DFT-LDA run on C26H8F4N4S2 [P2_1/c, #14], 0.5 GPa finished: computed band gap = 0.26 eV